At the r2SCAN+rVV10 level, aniline adsorbed on α-cristobalite SiO2(101) with 4.9 single silanols per nm² (coverage 0.61 per nm², intact) (remark: this method missed its lab check) shows a binding energy to the surface (negative if bound) of -0.85 eV.

According to optB88-vdW//rev-vdW-DF2, AlCpI2 adsorbed on Al-terminated θ-CuAl2(001) (remark: the same calculation in rev-vdW-DF2 missed its lab check; an adsorbate has partly split) has a ΔE_ads (negative for stable adsorption) of -2.27 eV and an E_form using solid Al and CH₄, HI and H₂ gases as references of 1.42 eV.

According to optB88-vdW//rev-vdW-DF2, C2H4 adsorbed on Ir(111) precovered with 3.9 CO per nm² (1.03 nm² cell) (remark: the same calculation in rev-vdW-DF2 missed its lab check on clean surfaces) has a ΔE_ads (negative for stable adsorption) of -1.14 eV and a change in adsorption energy relative to the clean surface (positive = weaker binding) of 0.21 eV.

According to ωB97M-V//r2SCAN+rVV10, H₂S adsorbed on the amorphous HfO₂ surface carrying 6.7 OH per square nanometre (coverage 0.84 × 10¹⁴ cm⁻², molecular state) (remark: not checked against measurements; one small patch, and a learned potential made the glass) has a binding energy to the surface (negative if bound) of -0.65 eV.

At the ωB97M-V//r2SCAN+rVV10 level, the β-Si₃N₄(0001) surface bearing 6.0 NH₂ and 6.0 NH per nm², with adsorbed CH₂F₂ (coverage 0.67 × 10¹⁴ cm⁻², molecular state) (remark: not checked against measurements) shows a binding energy to the surface (negative if bound) of -0.40 eV.

At the RPBE-D3//r2SCAN+rVV10 level, adsorbed TiBr₄ on unpassivated Si(100) with a p(2×2) buckled-dimer reconstruction (coverage 0.85 × 10¹⁴ cm⁻², molecular state) (remark: the same calculation in r2SCAN+rVV10 missed its lab check; partly dissociated, with a bond stretched by over 18%; the gap nearly closes, so it's sensitive to the cell and method; at best metastable, as a reacted form is lower in r2SCAN+rVV10) shows a binding energy to the surface (negative if bound) of -1.77 eV.

According to HSE06-D3//r2SCAN+rVV10, acetone adsorbed on diamond(100)-(2×1), with one H on each dimer atom (coverage 0.99 × 10¹⁴ cm⁻², molecular state) (remark: not checked against measurements) has a binding energy to the surface (negative if bound) of -0.33 eV.

At the RPBE//rev-vdW-DF2 level, MoCp(CO)2(NO) adsorbed on Mo(110) precovered with 1.7 (Cp) per nm² (1.75 nm² cell) (remark: the same calculation in rev-vdW-DF2 missed its lab check on clean surfaces; an adsorbed state may be short-lived; it may split as it lands) shows a ΔE_ads (negative for stable adsorption) of -3.28 eV.

At the r2SCAN+rVV10//rev-vdW-DF2 level, Rh(MeCp)(chd) adsorbed on Rh(111) (chd: 1,3-cyclohexadiene) (remark: the same calculation in rev-vdW-DF2 missed its lab check; the slab's lower magnetic state isn't used) shows a ΔE_ads (negative for stable adsorption) of -1.73 eV and a formation energy relative to Rh(s), CH₄(g) and H₂(g) of 12.95 eV.

According to HSE06-D3//r2SCAN+rVV10, SiH3(NiPr2) adsorbed on hydroxylated rutile SnO2(110), with 4.7 terminal OH and 4.7 bridging OH per nm² (coverage 0.78 per nm², intact) (remark: not checked against measurements; depends on the slab's thickness; at best metastable, as a reacted form is lower in r2SCAN+rVV10) has a binding energy to the surface (negative if bound) of -0.66 eV.

According to RPBE//rev-vdW-DF2, HCHO adsorbed on Hf/N-terminated HfN(100) (remark: the same calculation in rev-vdW-DF2 missed its lab check; the program warned about an electronic state) has a ΔE_ads (negative for stable adsorption) of -1.87 eV and a reaction energy to form it from the gases CH₄, H₂O and H₂ of 0.50 eV.

At the RPBE-D3//r2SCAN+rVV10 level, HfCp(NMe2)3 adsorbed on bare monoclinic ZrO2(-111) (coverage 0.75 × 10¹⁴ cm⁻², molecular state) (remark: not checked against measurements) shows a binding energy to the surface (negative if bound) of -1.90 eV.